formula & system & method & remark & result \\
\hline
unsupported (100) film of bct (P42/mnm) AlN, 6 cation layers thick & indexed on a 5.3 × 5.3 × 3.1 Å cell, 2×1 cell, with 3 H2O taken up on each face per 33 Å² cell & r²SCAN+rVV10 & not checked against measurements & mean cation–O bond length for 3-coordinate O at the surface 1.82 Å; mean Bader charge of 3-coordinate oxygen at the surface -1.70 e; mean d(M–OH) for surface OH bonded to 1 cation 1.76 Å; average q$_{Bader}$ of surface OH bound to 1 cation -0.84 e \\
free-standing La$_{2}$O$_{3}$ (01$\bar{1}$1) thin film of 6 cation layers (hexagonal, P-3m1) & indexed on a 3.9 × 3.9 × 6.1 Å cell, 2×1 cell, with 3 × (O replaced by 2 F) on each face per 55 Å² cell & r²SCAN+rVV10 & not checked against measurements & mean cation–O bond length for 3-coordinate O at the surface 2.30 Å; mean Bader charge of 3-coordinate oxygen at the surface -1.34 e; mean cation–O bond length for 4-coordinate O at the surface 2.38 Å; mean Bader charge of 4-coordinate oxygen at the surface -1.35 e \\
unsupported slab model of β-Ga$_{2}$O$_{3}$(100) built from 6 cation layers of the C2/m crystal & indexed on a 12.2 × 3.0 × 5.8 Å cell, 2×1 cell, with 5 H2O taken up on each face per 35 Å² cell & r²SCAN+rVV10 & not checked against measurements; some molecules are loosely bound and turn easily; sensitive to the arrangement of H & mean M–(μ_3-O) bond distance on the face with the lower vacuum energy level 1.93 Å; mean Bader partial charge of O with cation coordination number 3 at the lower-vacuum-level termination -1.30 e; average bond distance d$_{avg}$ on the lower-vacuum-level face for OH coordinated by 1 cation 1.93 Å; average partial charge (Bader) on OH attached to 1 cation on the face where the vacuum level is lower -0.67 e; average cation–OH bond length for OH coordinated to 3 cations on the lower-vacuum-level face 2.12 Å; average net Bader charge of OH with 3 cation neighbors at the lower-vacuum-level surface -0.66 e \\